Compound & Symmetry & Case & Method & Result \\
\hline
Ca$_4$GeTeSe$_4$ & No. 87 & - & N12 & volume 25.8 Å³/atom \\
In$_2$Ga$_2$Te$_3$O$_3$ & No. 8 & - & rev-vdW-DF2 & density of states within about 0.2 eV of the Fermi level 0.099 states/eV per atom \\
C$_8$H$_{20}$AsLiO$_4$ & No. 15 & 3 GPa & LC-ωPBE & magnetic moment 0.06 μB/atom \\
Al$_2$PSb & No. 122 & uniaxial strain ε = -2.4% along [100] & DFT (PBEsol) & volume 24.2 Å³/atom \\